Simulation summary

[r²SCAN] Li10Lu10O19 (C2): G = 62 GPa, Young's modulus (Y) = 156 GPa
[LDA] YPt3Cu6Au3 (Imm2): G = 54 GPa, Young's modulus (Y) = 147 GPa
[r²SCAN] HfZrNi2 (Pmc21): G = 37 GPa, Young's modulus (Y) = 103 GPa
[r²SCAN] Mo19N27 (P31m): G = 208 GPa, Young's modulus (Y) = 517 GPa